| Formula | Space group | Case | Theory | Remark | Result |
|---|---|---|---|---|---|
| α-quartz germanium dioxide | P3_121 | B_Ge center, in its lowest form at each charge | HSE06 | not checked against measurements | relaxation volume (charge -1, Fermi level at the valence band top) -20.4 Å³; relaxation volume (charge -1, Fermi level at the conduction band bottom) -29.4 Å³; slope of the formation energy with tensile biaxial strain in the (001) plane (charge -1, Fermi level at the valence band top) 49 meV/%; slope of the formation energy with tensile strain under uniaxial stress along [100] (charge -1, Fermi level at the valence band top, minimum over orientations) -2 meV/%; slope of the formation energy with tensile strain under uniaxial stress along [100] (charge -1, Fermi level at the valence band top, maximum over orientations) 28 meV/% |
| quartz (silica) | P3_221 | V_O-Mg_Si complex, in its lowest form at each charge | HSE06 | not checked against measurements | relaxation volume (charge -2, Fermi level at the valence band top) 12.9 Å³; relaxation volume (charge -2, Fermi level at the conduction band bottom) -20.8 Å³; slope of the formation energy with tensile biaxial strain in the (001) plane (charge -2, Fermi level at the valence band top) -55 meV/%; slope of the formation energy with tensile strain under uniaxial stress along [100] (charge -2, Fermi level at the valence band top, minimum over orientations) -46 meV/%; slope of the formation energy with tensile strain under uniaxial stress along [100] (charge -2, Fermi level at the valence band top, maximum over orientations) -8 meV/% |
| monoclinic HZO | Pc | O_i center, an ordered alloy, in its lowest form at each charge | r2SCAN | not checked against measurements | relaxation volume (charge 0) 6.3 Å³; slope of the formation energy with tensile biaxial strain in the (001) plane (charge 0) -32 meV/%; slope of the formation energy with tensile strain under uniaxial stress along [100] (charge 0) -16 meV/% |
| zinc-blende SiGe | F-43m | Zr_i center, an ordered alloy, in the lowest form on its migration path | PBEsol | not checked against measurements | relaxation volume (charge 0) 14.8 Å³ |
| 4H-SiC | P63mc | interstitial Ru, in its lowest form at each charge | HSE06 | not checked against measurements | relaxation volume (charge +1, Fermi level at the valence band top) 12.8 Å³; relaxation volume (charge +1, Fermi level at the conduction band bottom) 13.2 Å³; slope of the formation energy with tensile biaxial strain in the (001) plane (charge +1, Fermi level at the valence band top) -428 meV/%; slope of the formation energy with tensile strain under uniaxial stress along [100] (charge +1, Fermi level at the valence band top, minimum over orientations) -187 meV/%; slope of the formation energy with tensile strain under uniaxial stress along [100] (charge +1, Fermi level at the valence band top, maximum over orientations) -134 meV/% |
| silicon | - | Fe_i center, in its lowest form at each charge | DD-r2SCAN | - | relaxation volume (charge +1, Fermi level at the valence band top) 4.7 Å³; relaxation volume (charge +1, Fermi level at the conduction band bottom) 1.9 Å³; slope of the formation energy with tensile biaxial strain in the (001) plane (charge +1, Fermi level at the valence band top) -36 meV/%; slope of the formation energy with tensile strain under uniaxial stress along [110] (charge +1, Fermi level at the valence band top, minimum over orientations) -21 meV/%; slope of the formation energy with tensile strain under uniaxial stress along [110] (charge +1, Fermi level at the valence band top, maximum over orientations) -13 meV/% |
| gallium phosphide | - | Si_Ga-O_P complex, in its lowest form at each charge | r2SCAN | the pair may not be bound; not checked against measurements | relaxation volume (charge +2, Fermi level at the valence band top) -2.6 Å³; relaxation volume (charge +2, Fermi level at the conduction band bottom) -8.7 Å³; slope of the formation energy with tensile biaxial strain in the (001) plane (charge +2, Fermi level at the valence band top, minimum over orientations) -12 meV/%; slope of the formation energy with tensile biaxial strain in the (001) plane (charge +2, Fermi level at the valence band top, maximum over orientations) 73 meV/%; slope of the formation energy with tensile strain under uniaxial stress along [110] (charge +2, Fermi level at the valence band top, minimum over orientations) -17 meV/%; slope of the formation energy with tensile strain under uniaxial stress along [110] (charge +2, Fermi level at the valence band top, maximum over orientations) 81 meV/% |
| gallium nitride | - | B_Ga-As_N complex, in its lowest form at each charge | r2SCAN | not checked against measurements | relaxation volume (charge +1, Fermi level at the valence band top) 5.2 Å³; relaxation volume (charge +1, Fermi level at the conduction band bottom) 10.9 Å³; slope of the formation energy with tensile biaxial strain in the (001) plane (charge +1, Fermi level at the valence band top) -115 meV/%; slope of the formation energy with tensile strain under uniaxial stress along [100] (charge +1, Fermi level at the valence band top, minimum over orientations) -44 meV/%; slope of the formation energy with tensile strain under uniaxial stress along [100] (charge +1, Fermi level at the valence band top, maximum over orientations) -29 meV/% |
| fluorite-type CoSi2 | Fm-3m | interstitial O, in the lowest form on its migration path | RPBE | not checked against measurements | relaxation volume 11.2 Å³ |
| TiSi2 | Fddd | Sn on Ti's site, with a the shortest axis and c the longest | r2SCAN | - | relaxation volume (192-site supercell) 11.4 Å³; distance from the defect atom to the nearest Si atom 2.74 Å; Bader charge of the Sn defect atom 0.22 e |
| bixbyite scandium oxide | - | F_O center, in its lowest form at each charge | HSE06 | not checked against measurements | relaxation volume (charge +1, Fermi level at the valence band top) 1.3 Å³; relaxation volume (charge +1, Fermi level at the conduction band bottom) 2.6 Å³; slope of the formation energy with tensile biaxial strain in the (001) plane (charge +1, Fermi level at the valence band top, minimum over orientations) -20 meV/%; slope of the formation energy with tensile biaxial strain in the (001) plane (charge +1, Fermi level at the valence band top, maximum over orientations) -9 meV/%; slope of the formation energy with tensile strain under uniaxial stress along [110] (charge +1, Fermi level at the valence band top, minimum over orientations) -11 meV/%; slope of the formation energy with tensile strain under uniaxial stress along [110] (charge +1, Fermi level at the valence band top, maximum over orientations) 4 meV/% |
| gold | - | V_Au-Ru_Au complex, in the lowest form on its migration path | RPBE | a rival form or path lies close; the same calculation in PBEsol missed its lab check | relaxation volume -11.9 Å³ |
| cubic diamond (carbon) | - | W_C center, in its lowest form at each charge | DD-r2SCAN | - | relaxation volume (charge +1, Fermi level at the valence band top) 15.0 Å³; relaxation volume (charge +1, Fermi level at the conduction band bottom) 15.9 Å³; slope of the formation energy with tensile biaxial strain in the (001) plane (charge +1, Fermi level at the valence band top, minimum over orientations) -832 meV/%; slope of the formation energy with tensile biaxial strain in the (001) plane (charge +1, Fermi level at the valence band top, maximum over orientations) -694 meV/%; slope of the formation energy with tensile strain under uniaxial stress along [110] (charge +1, Fermi level at the valence band top, minimum over orientations) -412 meV/%; slope of the formation energy with tensile strain under uniaxial stress along [110] (charge +1, Fermi level at the valence band top, maximum over orientations) -343 meV/% |
| beta-Si3N4 | P63/m | interstitial Sn, in the lowest form on its migration path | PBEsol | not checked against measurements | relaxation volume (charge 0) 7.3 Å³ |
| monoclinic ZrO2 | P21/c | As on O's site, in its lowest form at each charge | HSE06 | not checked against measurements | relaxation volume (charge -1, Fermi level at the valence band top) 6.6 Å³; relaxation volume (charge -1, Fermi level at the conduction band bottom) 7.1 Å³; slope of the formation energy with tensile biaxial strain in the (001) plane (charge -1, Fermi level at the valence band top) -401 meV/%; slope of the formation energy with tensile strain under uniaxial stress along [100] (charge -1, Fermi level at the valence band top) -53 meV/% |
| aluminum arsenide | - | Al_As center, in its lowest form at each charge | HSE06 | not checked against measurements | relaxation volume (charge -1, Fermi level at the valence band top) 10.6 Å³; relaxation volume (charge -1, Fermi level at the conduction band bottom) 14.1 Å³; slope of the formation energy with tensile biaxial strain in the (001) plane (charge -1, Fermi level at the valence band top, minimum over orientations) -70 meV/%; slope of the formation energy with tensile biaxial strain in the (001) plane (charge -1, Fermi level at the valence band top, maximum over orientations) -18 meV/%; slope of the formation energy with tensile strain under uniaxial stress along [110] (charge -1, Fermi level at the valence band top, minimum over orientations) -48 meV/%; slope of the formation energy with tensile strain under uniaxial stress along [110] (charge -1, Fermi level at the valence band top, maximum over orientations) 31 meV/% |
| ferroelectric orthorhombic hafnium oxide | - | Si_i center, in the lowest form on its migration path | HSE06 | a rival form or path lies close; not checked against measurements | relaxation volume (charge 0) 13.0 Å³ |
| Al | Fm-3m | Sn on Al's site at the coherent twin boundary on (111) | r2SCAN (VASP) | - | relaxation volume (far from the fault) 10.8 Å³ |
| c-boron nitride | - | V_N-O_N complex, in its lowest form at each charge | DD-r2SCAN | the pair may not be bound; not checked against measurements | relaxation volume (charge +2, Fermi level at the valence band top) -0.1 Å³; relaxation volume (charge +2, Fermi level at the conduction band bottom) 1.1 Å³; slope of the formation energy with tensile biaxial strain in the (001) plane (charge +2, Fermi level at the valence band top, minimum over orientations) -7 meV/%; slope of the formation energy with tensile biaxial strain in the (001) plane (charge +2, Fermi level at the valence band top, maximum over orientations) 7 meV/%; slope of the formation energy with tensile strain under uniaxial stress along [110] (charge +2, Fermi level at the valence band top, minimum over orientations) -12 meV/%; slope of the formation energy with tensile strain under uniaxial stress along [110] (charge +2, Fermi level at the valence band top, maximum over orientations) 12 meV/% |
| theta-copper dialuminide | - | S_Cu center | PBEsol | not checked against measurements | relaxation volume 7.4 Å³; slope of the formation energy with tensile biaxial strain in the (001) plane 5 meV/%; slope of the formation energy with tensile strain under uniaxial stress along [100] (minimum over orientations) -3 meV/%; slope of the formation energy with tensile strain under uniaxial stress along [100] (maximum over orientations) 6 meV/% |
| beta-gallium oxide | - | P_O center, in its lowest form at each charge | HSE06 | not checked against measurements | relaxation volume (charge -1, Fermi level at the valence band top) 15.0 Å³; relaxation volume (charge -1, Fermi level at the conduction band bottom) 7.6 Å³; slope of the formation energy with tensile biaxial strain in the (001) plane (charge -1, Fermi level at the valence band top) -119 meV/%; slope of the formation energy with tensile strain under uniaxial stress along [100] (charge -1, Fermi level at the valence band top) 4 meV/% |
| rutile tin dioxide | P4_2/mnm | V_Sn-V_O complex, in its lowest form at each charge | DD-r2SCAN | not checked against measurements | relaxation volume (charge -2, Fermi level at the valence band top) 6.5 Å³; relaxation volume (charge -2, Fermi level at the conduction band bottom) -10.7 Å³; slope of the formation energy with tensile biaxial strain in the (001) plane (charge -2, Fermi level at the valence band top) -175 meV/%; slope of the formation energy with tensile strain under uniaxial stress along [100] (charge -2, Fermi level at the valence band top) -35 meV/% |
| Cu | Fm-3m | Ir on Cu's site | RPBE | the same calculation in PBEsol missed its lab check | relaxation volume 3.0 Å³; slope of the formation energy with tensile biaxial strain in the (111) plane -30 meV/%; slope of the formation energy with tensile strain under uniaxial stress along [100] -4 meV/% |
| aluminum nitride | - | Si_Al-B_Al complex, in its lowest form at each charge | HSE06 | not checked against measurements | relaxation volume (charge +1, Fermi level at the valence band top) -10.6 Å³; relaxation volume (charge +1, Fermi level at the conduction band bottom) -3.6 Å³; slope of the formation energy with tensile biaxial strain in the (001) plane (charge +1, Fermi level at the valence band top) 279 meV/%; slope of the formation energy with tensile strain under uniaxial stress along [100] (charge +1, Fermi level at the valence band top, minimum over orientations) 64 meV/%; slope of the formation energy with tensile strain under uniaxial stress along [100] (charge +1, Fermi level at the valence band top, maximum over orientations) 155 meV/% |
| cubic scandium trialuminide | Pm-3m | B_i center, most stable site, B next to 4 Al and 2 Sc | r2SCAN | rough, from a coarse k-mesh | relaxation volume 12.8 Å³ |
| monoclinic IGZO | P2/m | N_O-N_O complex, with its cations ordered, in its lowest form at each charge | HSE06 | not checked against measurements | relaxation volume (charge -1, Fermi level at the valence band top) 3.7 Å³; relaxation volume (charge -1, Fermi level at the conduction band bottom) 0.1 Å³ |
| cubic yttrium oxide | Ia-3 | V_Y-V_O complex, in its lowest form at each charge | DD-r2SCAN | not checked against measurements | relaxation volume (charge -2, Fermi level at the valence band top) 9.9 Å³; relaxation volume (charge -2, Fermi level at the conduction band bottom) 0.6 Å³ |
| hexagonal lanthanum oxide | - | Y_La center, in its lowest form at each charge | HSE06 | not checked against measurements | relaxation volume (charge +1, Fermi level at the valence band top) -2.8 Å³; relaxation volume (charge +1, Fermi level at the conduction band bottom) -1.9 Å³ |
| zinc oxide | - | N_O-N_O complex, in its lowest form at each charge | DD-r2SCAN | not checked against measurements | relaxation volume (charge -1, Fermi level at the valence band top) 0.9 Å³; relaxation volume (charge -1, Fermi level at the conduction band bottom) -1.6 Å³; slope of the formation energy with tensile biaxial strain in the (001) plane (charge -1, Fermi level at the valence band top) -29 meV/%; slope of the formation energy with tensile strain under uniaxial stress along [100] (charge -1, Fermi level at the valence band top, minimum over orientations) -13 meV/%; slope of the formation energy with tensile strain under uniaxial stress along [100] (charge -1, Fermi level at the valence band top, maximum over orientations) -5 meV/% |
| NiSi2 | Fm-3m | Cr on Ni's site | PBEsol | not checked against measurements | relaxation volume -2.7 Å³; slope of the formation energy with tensile biaxial strain in the (001) plane 15 meV/%; slope of the formation energy with tensile strain under uniaxial stress along [100] 4 meV/% |
| magnesium oxide | - | H_i center, in the lowest form on its migration path | HSE06 | not checked against measurements | relaxation volume (charge -1, Fermi level at the valence band top) 11.3 Å³; relaxation volume (charge -1, Fermi level at the conduction band bottom) 1.0 Å³ |
| α-alumina | R-3c | Ga_Al center, in its lowest form at each charge | HSE06 | not checked against measurements | relaxation volume (charge 0) 2.9 Å³; slope of the formation energy with tensile biaxial strain in the (001) plane (charge 0) -81 meV/%; slope of the formation energy with tensile strain under uniaxial stress along [100] (charge 0) -28 meV/% |